Simulation summary

## tetragonal AlFe4Si3 (P4/mmm, no. 123), neutral Fe vacancy (VFe), 32-atom cell, from the pure elements
r2SCAN+rVV10 results
remark: doubtful: it includes the strain energy of another functional's geometry
defect formation enthalpy ΔHf: 1.5 eV

## MgRhCoSi (F-43m), neutral Mg-on-Co antisite, 32-atom cell, from the pure elements
PET-OMat-S (machine-learned potential) results
defect formation enthalpy ΔHf: 1.3 eV